Simulation summary

We ran PBEsol on r2SCAN+rVV10 geometries on an unsupported 4-cation-layer Hf0.5Zr0.5O2 (010) slab cleaved from the monoclinic P21/c phase (alternating Hf and Zr planes, bare surfaces) (remark: not checked against measurements; the film left that phase as it relaxed, and what it became depends on the search) and found that its slab energy in excess of the bulk crystal divided by the total area of both surfaces is 1.206 J/m², its E − E(bulk monoclinic P21/c) is 500.0 meV per cation and its absolute value of the vacuum-level discontinuity across the film is 0.00 eV.